Computed values

amorphous HfAlZrON (17.9 at.% Hf, 10.6 at.% Al, 8 at.% Zr, 55.3 at.% O and 8.3 at.% N)
functional: r2SCAN+rVV10
remark: a learned potential made the glass
density (d): 7.226 g/cm3
Young's modulus E: 152.010 GPa
⟨CN_cation⟩: 5.789
mean bond length ⟨d⟩: 2.054 angstrom
energy of formation ΔE<sub>f</sub>: -3.287 eV/atom

amorphous silicon yttrium scandium oxide (Si<sub>0.49</sub>Y<sub>0.29</sub>Sc<sub>0.22</sub>O<sub>1.745</sub>)
functional: a learned potential
mass per unit volume: 3.524 g/cm3
number density: 75.301 atoms/nm³
⟨CN_cation⟩: 5.171